Calculations on a neutral K interstitial in K2AgCoH6 (space group P-3m1) (30-atom cell) with r²SCAN yield a largest shift of a host atom of 1.154 Å.

With GGA-PBEsol, we obtain for Al$_{3}$La$_{2}$Zn$_{2}$ (space group Cmcm, no. 63) a formation energy of -0.38 eV/atom.